DFT results

DFT (r2SCAN) predicts that a (001)-oriented surface of Co-Cu compound CoCu8 [#139] (5.3 Å film) has an electron work function of 4.65 eV.

hybrid DFT (HSE06) predicts that a (10-10)-oriented surface of hafnium rhodium arsenide (HfRhAs) [#189] (17.2 Å film) has an electron work function of 3.66 eV.

SOGGA gives a (100)-oriented surface of YMn2PN [#63] (7.1 Å film) an electron work function of 3.63 eV.

DFT (PBEsol) gives a film, in (100) orientation, of lanthanum iridium germanide (La2IrGe) (about 11 Å thick (on the ordered crystal's own axes), with Sc for the outermost La) an electron work function of 3.40 eV.

DFT (PBEsol) gives a (110)-oriented surface of calcium gold tin nitride (Ca4AuSnN2) [#38] (7.1 Å film) an electron work function of 3.37 eV.

r2SCAN+rVV10 predicts that a (110)-oriented surface of W-Rh compound WRh [#123] (5.8 Å film) has an electron work function of 4.73 eV.

rev-vdW-DF2 gives the (0001) surface of Pt7Ag2 [P-31m] (13.8 Å film) an electron work function of 6.01 eV.

HSE03 predicts that a film, in (111) orientation, of Co-Pt compound CoPt3 (about 11 Å thick, with Fe for the outermost Co) has an electron work function of 5.29 eV.

SG4 gives the (10-10) surface of Sc3Pd2Ni [P-3m1] (7.9 Å film) an electron work function of 3.23 eV.

hybrid DFT (HSE06) predicts that a (110)-oriented surface of Ta-In compound Ta3In [#123] (4.8 Å film) has an electron work function of 4.84 eV.

DFT (PBEsol) gives a (100) film of SnAs (about 8 Å thick, with In for the outermost Sn) an electron work function of 4.47 eV.

DFT (r2SCAN) gives a (100)-oriented surface of titanium ruthenium boride (Ti2RuB2) [#127] (8.7 Å film) an electron work function of 3.84 eV.

r2SCAN+D4 gives a (100)-oriented surface of lanthanum indium oxide (LaInO) [#129] (4.0 Å film) (remark: doubtful) an electron work function of 2.78 eV.

r2SCAN+rVV10 predicts that a (10-10)-oriented surface of Cr-Mn compound Cr2Mn [#164] (10.2 Å film) has an electron work function of 4.36 eV.

DFT (r2SCAN) gives the (100) surface of MgCoZn12 [C2/m] (10.4 Å film) an electron work function of 4.22 eV.

PBEsol+SOC predicts that a (001)-oriented surface of zirconium iron silicide (ZrFe4Si2) [#136] (3.7 Å film) has an electron work function of 4.72 eV.

hybrid DFT (HSE06) gives a (010)-oriented surface of scandium hafnium zirconium nitride (ScHf2Zr3N6) [#12] (4.8 Å film) an electron work function of 3.18 eV.

BEEF-vdW predicts that a (100)-oriented surface of Y-Ti-Co compound YTi2Co2 [#139] (8.2 Å film) has an electron work function of 3.86 eV.

mBEEF predicts that a (110)-oriented surface of Zr-Pd-Ag compound ZrPdAg [#107] (9.8 Å film) has an electron work function of 4.23 eV.

DFT (PBEsol) gives the (110) surface of Pt5Pd [P4/mmm] (5.9 Å film) an electron work function of 5.69 eV.

vdW-DF3-opt1 predicts that the (11-20) surface of BaPd2Ge [P63/mmc] (10.9 Å film) has an electron work function of 3.41 eV.

SOGGA predicts that a (010)-oriented surface of barium gold selenide (Ba2AuSe) [#59] (13.1 Å film) has an electron work function of 2.45 eV.

hybrid DFT (HSE06) gives a (110)-oriented surface of Ca-La-In-Ga compound CaLaInGa [#216] (5.3 Å film) an electron work function of 3.31 eV.

r2SCAN+SOC predicts that the (010) surface of Pd8AuIn2 [Immm] (10.6 Å film) has an electron work function of 4.90 eV.

DFT (PBEsol) gives a (010)-oriented surface of tantalum nickel germanide (Ta2NiGe) [#11] (7.2 Å film) an electron work function of 4.39 eV.

hybrid DFT (HSE06) predicts that a (010)-oriented surface of Ca-Pt-Ga-Sn compound Ca2Pt2GaSn3 [#8] (8.7 Å film) has an electron work function of 3.96 eV.

BEEF-vdW gives the (001) surface of ScCu2Si [Cmcm] (12.6 Å film) an electron work function of 4.19 eV.

DFT (r2SCAN) gives a (11-20)-oriented surface of lanthanum iron silicide (LaFe2Si) [#160] (3.9 Å film) (remark: doubtful) an electron work function of 3.88 eV.

DFT (r2SCAN) predicts that a (110) film of RuCuZn2 (about 8 Å thick, with Ag for the outermost Cu) has an electron work function of 4.63 eV.

DFT (r2SCAN) predicts that the (001) surface of TaMo2Si6 [C2/m] (9.0 Å film) has an electron work function of 4.14 eV.

DFT (PBEsol) predicts that a (10-11)-oriented surface of magnesium rhodium germanide (Mg2Rh3Ge2) [#166] (7.2 Å film) has an electron work function of 4.33 eV.

optB88-vdW gives the (100) surface of HfZr2Ga2 [P4/mbm] (10.8 Å film) an electron work function of 3.91 eV.